r2SCAN+rVV10//rev-vdW-DF2 run on reaction 1/2 [RuF5]2(g) + 5/8 Si2H6(g) → Ru(s) + 5/4 SiF4(g) + 15/8 H2(g) (remark: this method missed its lab check, putting depositions too far uphill) finished: E_elec(products) − E_elec(reactants) = -9.96 eV, ΔG_rxn (200 °C, each gas at 1 bar) = -11.05 eV, ΔG_rxn (300 °C, each gas at 1 bar) = -11.26 eV, ΔG_rxn (400 °C, each gas at 1 bar) = -11.47 eV
ωB97X-D3(BJ) run on reactant complex of the gas-phase ligand exchange ScCp2Cl + BH3 → ScHCp2 + BH2Cl, singlet finished: entropy difference ΔS vs. free reactants (298 K, 1 bar) = -161.7 J/(mol K), Sc–B bond length (additional bond between the reactants) = 2.56 Å, MBO(Sc–B) for the additional bond between reactants 1 and 2 = 0.26, C–B bond length (additional bond between the reactants) = 1.77 Å, MBO(C–B) for the additional bond between reactants 1 and 2 = 0.64, net charge of the first reactant fragment from Hirshfeld population analysis = 0.25 e
DFT (PBEsol) run on alpha-Ti (P63/mmc), Mg migration by the vacancy mechanism, path: the lowest for long-range travel within one plane, on Ti's site, paired with a vacancy of Ti (remark: a rival form or path lies close; this method missed its lab check) finished: ΔV_m (> 0 if the migration barrier rises under compression) = -1.9 Å^3, rate of change of the diffusion barrier with equibiaxial tensile strain in the (001) plane = 27 meV/%, min. dE_m/dε over orientations (uniaxial stress ∥ [100], tensile ε > 0) = -35 meV/%, highest change in migration barrier per unit tensile strain over all orientations, uniaxial stress along [100] = 79 meV/%
r2SCAN ΔSCF on r2SCAN+rVV10 geometries run on Mo(110)-(2×1)-O (θ = 1/2, 3-fold hollow sites), Cl atom (in Cl3Hf; bonded to Hf) of reacted HfCl4 (split into Cl3Hf (on Mo and O) and Cl (on Mo)), coverage 0.89 per nm² (remark: its lab check passed, but had no case like this; other products may be lower) finished: BE(Cl 2p3/2) relative to the Fermi edge with single-line experimental calibration = 199.14 eV
r2SCAN+rVV10 run on WCl5 adsorbed on amorphous Al2O3 with 7.2 OH per nm², coverage 0.90 per nm², intact (remark: one small patch, and a learned potential made the glass; the surface is metastable, as it has a lower form) finished: net charge of the adsorbed species by Bader partitioning = -0.17 e, change in vacuum level on adsorption = 0.79 eV, magnitude of the net Hirshfeld spin moment on the adsorbate = 0.99 Bohr magnetons
r2SCAN meta-GGA run on wurtzite GaN, Nb atom occupying a Ga lattice site, charge +2, atom: Ga with 4 N at 1.92 to 2.03 Å, 3.3 Å from the defect finished: Ga Bader charge q (ground state) = 1.62 e, shift in the QTAIM atomic charge of Ga from its value in the defect-free crystal = 0.01 e
rev-vdW-DF2//r2SCAN+rVV10 run on amorphous HfO2 film surface with an areal OH density of 6.7/nm², bis(ethylcyclopentadienyl)ruthenium adsorbed on a full inhibitor layer of ethanol (bound by EtOH + OH* → C2H5O* + H2O; 5.9 per nm²), less one molecule per cell,, 1.19 nm² cell (remark: not checked against measurements; one patch of a glass that a learned potential made) finished: ΔE_ads for the molecularly adsorbed state (negative = stable) = -0.79 eV
ωB97M-V//ωB97X-D3(BJ) run on gaseous PbH, name: lead monohydride finished: lead 6p content of the orbital vacated by vertical electron removal = 97 %, rms radius of the hole orbital for vertical ionization = 1.9 Å